{"compound": "ScBiO4", "space_group": "P2/c, no. 13", "method": "r2SCAN0", "computed energy gap [eV]": 3.60}
{"compound": "Nb4TiN5", "space_group": "Amm2, no. 38", "method": "SCAN+rVV10", "computed energy gap [eV]": 0.00}
{"compound": "CaLaIrNi", "space_group": "Amm2, no. 38", "method": "HSE06 hybrid DFT", "computed energy gap [eV]": 0.00}
{"compound": "VCo3S4", "space_group": "P-43m, no. 215", "method": "HSE12s", "computed energy gap [eV]": 0.00}
{"compound": "GeTeH2", "space_group": "Cm, no. 8", "method": "DD-RSH-CAM", "computed energy gap [eV]": 2.57}
{"compound": "ZrTe4", "space_group": "P4/mcc", "system": "on the lattice of TiTe4", "method": "HSE06 hybrid DFT", "computed energy gap [eV]": 0.00}
{"compound": "HfZr4Se10", "space_group": "P-3m1", "system": "+2% uniaxial strain along [11-20]", "method": "PBE0-1/3", "computed energy gap [eV]": 2.07}
{"compound": "NaCuInGaTe4", "space_group": "I-4, no. 82", "method": "HISS+SOC", "computed energy gap [eV]": 1.50}